r²SCAN gives Po(111) surface (Pm-3m) (film 11.4 angstroms in thickness) a surface formation energy of 0.25 J/m2.
HSEsol gives the (100) surface of BaPd5Ga2 (Immm) (9.9 Å film) (remark: doubtful: it includes the strain energy of another functional's geometry) a surface formation energy of 1.12 J/m2.
PET-OMat-S (machine-learned potential) gives CaMgGa2Al(100) surface (I-4m2) (film 8.5 angstroms in thickness) a surface formation energy of 0.81 J/m2.
r²SCAN gives Ni8SnAs2(001) surface (P-1) (film 12.0 angstroms in thickness) a surface formation energy of 1.60 J/m2.
PET-OMAD-S (machine-learned potential) gives Zr2NbIn(110) surface (P4/mmm) (film 9.9 angstroms in thickness) a surface formation energy of 1.60 J/m2.
r²SCAN gives Au5In(110) surface (P2/m) (film 8.5 angstroms in thickness) (remark: doubtful: the cells may differ in a second way, such as a distortion that only some of them made, so their differences needn't come from the stated change) a surface formation energy of 0.73 J/m2.
r²SCAN predicts that the (100) surface of Pd2PtGe2 (Cmc21) (5.7 Å film) has a surface formation energy of 1.17 J/m2.
PBEsol predicts that the (001) surface of Sr2Ag (Pnma) (11.1 Å film) has a surface formation energy of 0.50 J/m2.